Calculated properties

Task: estimate the r2SCAN+rVV10 result for the reaction Sb(CH3)3(g) → Sb(CH3)2* + CH3* (dissociative adsorption; Sb(CH3)2 goes to the P atom and CH3 to the In atom) at two bonded surface atoms (bare In and bare P) on clean (111)A surface of InP with 2×2 reconstruction (cell cross-section 1.80 nm² parallel to the surface).
Answer: length of the newly formed Sb-P bond in the product 2.59 Å and length of the newly formed C-In bond in the product 2.19 Å